DFT results

Within DFT-PBEsol, a two-dimensional (2D) nanosheet of As is found to have an electron affinity of 3.59 eV. A two-dimensional (2D) nanosheet of Hf₄Se₃S₅ was studied in RPBE, where its electron affinity equals 5.01 eV. Within DFT-PBEsol, a two-dimensional (2D) nanosheet of InYS₂Cl₂ (remark: doubtful) is found to have an electron affinity of 4.21 eV. Within DFT-HSE06, a two-dimensional (2D) nanosheet of ZrSSe is found to have an electron affinity of 5.02 eV. Within DFT (LDA), a two-dimensional (2D) nanosheet of GeP (both in-plane lattice constants changed by +2.25%) is found to have an electron affinity of 4.37 eV. Within DFT-HSE06, a two-dimensional (2D) nanosheet of GeBi₂Te₄ (remark: doubtful) is found to have an electron affinity of 4.95 eV. Within DFT (LDA), a sheet of GaSe is found to have an electron affinity of 3.88 eV. A two-dimensional (2D) nanosheet of SnHgS₂ was studied in PBE+SOC (remark: doubtful), where its electron affinity equals 4.95 eV. Within DFT-PBE, a two-dimensional (2D) nanosheet of InAsSTe₂ (remark: doubtful) is found to have an electron affinity of 5.67 eV. Within DFT-PBE, a sheet of SnSb2Te4 (+1.2% biaxial strain in its plane) is found to have an electron affinity of 4.48 eV. A two-dimensional (2D) nanosheet of AlSe (uniaxial ε = +1.5% along the shortest lattice translation) was studied in DFT (LDA), where its electron affinity equals 3.59 eV. Within r2SCAN+rVV10, a sheet of ZnCl2 is found to have an electron affinity of 2.82 eV. Within HSE06@PBE, a two-dimensional (2D) nanosheet of Zn₂PBr (uniaxial ε = +0.75% along the shortest lattice translation) (remark: doubtful) is found to have an electron affinity of 3.62 eV. A two-dimensional (2D) nanosheet of W₂Se₃Te (both in-plane lattice constants changed by +1%) was studied in LDA+SOC (remark: doubtful), where its electron affinity equals 4.25 eV. A two-dimensional (2D) nanosheet of Ga₄TeSeS₂ was studied in LAK (remark: doubtful), where its electron affinity equals 4.07 eV. Within DFT-HSE06, a two-dimensional (2D) nanosheet of BiSbTe₃ (both in-plane lattice constants changed by +1.5%) (remark: doubtful) is found to have an electron affinity of 4.50 eV. Within DFT (LDA), a two-dimensional (2D) nanosheet of GeTaVS₆ (using the SnTaVS₆ cell parameters) is found to have an electron affinity of 5.64 eV. Within DFT-PBE, a two-dimensional (2D) nanosheet of SnSe₂ (both in-plane lattice constants changed by +3%) is found to have an electron affinity of 5.40 eV. A two-dimensional (2D) nanosheet of PbO (+2.4% in-plane uniaxial strain perpendicular to the shortest lattice vector) was studied in DFT-r2SCAN, where its electron affinity equals 1.78 eV. A two-dimensional (2D) nanosheet of As₂Te₃ (both in-plane lattice constants changed by +4.8%) was studied in HSE06@PBE, where its electron affinity equals 4.64 eV. A two-dimensional (2D) nanosheet of MoZrS₄ (both in-plane lattice constants changed by +1%) was studied in DFT-PBE, where its electron affinity equals 6.19 eV. Within DFT-PBEsol, a two-dimensional (2D) nanosheet of Sb₂Se₃ is found to have an electron affinity of 4.90 eV. Within DFT (LDA), a two-dimensional (2D) nanosheet of GeSe (using the GeTe cell parameters) is found to have an electron affinity of 4.87 eV. A two-dimensional (2D) nanosheet of AuBr (+1.5% in-plane uniaxial strain perpendicular to the shortest lattice vector) was studied in TPSS, where its electron affinity equals 3.29 eV.